According to HISS, an O vacancy with added N near the interface of amorphous HfO2 on amorphous InGa3Zn2O8 (0.1 Å into the amorphous HfO2 from interface 2) (remark: one site in one model; a metastable level in HSE06; the defect moves or rebonds away from this site; includes a wider rearrangement of the stack; the same calculation in HSE06 missed its lab check) has a defect level (+3/+2) above E_V of a-InGa3Zn2O8 of 2.45 eV.

According to TASK, carbon substituting for oxygen together with added hydrogen near the amorphous Al2O3/amorphous InGa3Zn2O8 interface (at a depth of 1.0 Å in amorphous InGa3Zn2O8 from interface 1) (remark: one site in one model; a metastable level in HSE06; the passivant doesn't stay bonded at the defect; includes a wider rearrangement of the stack; its depth differs with its charge; the same calculation in HSE06 missed its lab check) has a defect level (+2/+1) above E_V of a-InGa3Zn2O8 of 1.55 eV.